PBEsol predicts that a step kink (step edge ∥ [1-11]) on the (110) surface of Mo in #229 (modeled as a stepped and kinked (13 11 -4) surface, not reconstructed, inter-kink distance = 9.0 Å, terrace width = 9.2 Å) (remark: not checked against measurements; depends on the convention for the step's length, here its perpendicular projection) has a kink formation energy (of one of its two sorts of kink) of 213 meV.
LDA on rescaled PBEsol geometries predicts that a kink in the B step (close-packed, with a triangular microfacet) on the (111) surface of Cu in Fm-3m (unreconstructed, from the vicinal (9 11 5) surface with kinks 6.3 Å apart and terraces 7.3 Å wide) (remark: the same calculation in r2SCAN+rVV10 missed its lab check; not converged with the slab's thickness or the k-mesh) has a kink formation energy of 165 meV, a mean distance between thermal kinks (estimated at 25 °C for independent kinks) of 78 nm, a mean distance between thermal kinks (estimated at 200 °C for independent kinks) of 7.5 nm and a mean distance between thermal kinks (estimated at 400 °C for independent kinks) of 2.4 nm.
RPBE on rescaled PBEsol geometries gives a kink in the A step (close-packed, with a square microfacet) on the (111) surface of Rh in Fm-3m (unreconstructed, from the vicinal (9 7 13) surface with kinks 6.7 Å apart and terraces 8.9 Å wide) (remark: the same calculation in r2SCAN+rVV10 missed its lab check) a kink formation energy of 179 meV, a mean distance between thermal kinks (estimated at 25 °C for independent kinks) of 140 nm, a mean distance between thermal kinks (estimated at 200 °C for independent kinks) of 11 nm and a mean distance between thermal kinks (estimated at 400 °C for independent kinks) of 3.2 nm.
r2SCAN+rVV10 on rescaled PBEsol geometries gives a single B-step kink (close-packed step, triangular microfacet) on (111) of Ir in #225 (modeled as a stepped and kinked (13 15 7) surface, not reconstructed, inter-kink distance = 9.5 Å, terrace width = 7.8 Å) (remark: this method missed its lab check; not converged with the slab's thickness or the k-mesh) a kink formation energy of 352 meV, a mean distance between thermal kinks (estimated at 25 °C for independent kinks) of 120000 nm, a mean distance between thermal kinks (estimated at 200 °C for independent kinks) of 760 nm and a mean distance between thermal kinks (estimated at 400 °C for independent kinks) of 59 nm.